the reaction MoCp(CO)2(NO)* + O* → MoCp(CO)(NO)* + CO2* on Mo(110) was studied in harmonic transition-state theory on RPBE//rev-vdW-DF2 (remark: only an estimate, as no saddle converged), where its common logarithm of the rate constant of the forward reaction in s⁻¹ per site, at 200 °C and unit coverages equals -12.4, its common logarithm of the rate constant of the forward reaction in s⁻¹ per site, at 300 °C and unit coverages equals -7.8, its common logarithm of the rate constant of the forward reaction in s⁻¹ per site, at 400 °C and unit coverages equals -4.6 and its log10 of the backward rate constant in site⁻¹ s⁻¹ at 300 °C and unit coverages equals 4.3.
the reaction RuCp2* → Ru(cyclo[CCHCHCHCH])(Cp)* + H* on Ru(0001) precovered with 3.8 NH per nm² (1.59 nm² surface supercell) was studied in harmonic transition-state theory on optB88-vdW//rev-vdW-DF2 (remark: the same calculation in rev-vdW-DF2 missed its lab check on clean surfaces' barriers; may be too fast, as any rise to the separated fragments isn't counted), where its log10 kf(200 °C) in s⁻¹ equals 9.2, its log10 kf(300 °C) in s⁻¹ equals 9.9 and its log10 kf(400 °C) in s⁻¹ equals 10.3.